Simulation summary

gaseous SnCl3(NCO), name: trichloro(isocyanato)tin by ωB97M-V//ωB97X-D3(BJ) => Cl 3p share of the extra electron's orbital in the relaxed anion 44 %, Sn 5s share of the extra electron's orbital in the relaxed anion 34 %, Sn 5p share of the extra electron's orbital in the relaxed anion 14 %, root-mean-square radius of the extra electron's orbital in the relaxed anion 2.3 Å
gaseous GeCl2(NMe2)2, name: dichlorobis(dimethylamino)germane by ωB97M-V//ωB97X-D3(BJ) => Cl 3p share of the extra electron's orbital in the relaxed anion 30 %, Ge 4p share of the extra electron's orbital in the relaxed anion 23 %, Ge 4s share of the extra electron's orbital in the relaxed anion 23 %, N 2p share of the extra electron's orbital in the relaxed anion 15 %, root-mean-square radius of the extra electron's orbital in the relaxed anion 2.2 Å
gaseous Sn(SiCl3)Cl3, name: trichloro(trichlorosilyl)tin by ωB97M-V//ωB97X-D3(BJ) => Cl 3p share of the extra electron's orbital in the relaxed anion 32 %, Sn 5s share of the extra electron's orbital in the relaxed anion 22 %, Sn 5p share of the extra electron's orbital in the relaxed anion 16 %, Si 3s share of the extra electron's orbital in the relaxed anion 15 %, Si 3p share of the extra electron's orbital in the relaxed anion 8 %, share of the extra electron's orbital in the relaxed anion that lies outside the free atoms' occupied shells 5 %
gaseous Ge(iPr)Cl3, name: trichloro(isopropyl)germane by ωB97M-V//ωB97X-D3(BJ) => Cl 3p share of the extra electron's orbital in the relaxed anion 39 %, Ge 4s share of the extra electron's orbital in the relaxed anion 24 %, Ge 4p share of the extra electron's orbital in the relaxed anion 24 %, C 2p share of the extra electron's orbital in the relaxed anion 6 %, root-mean-square radius of the extra electron's orbital in the relaxed anion 2.2 Å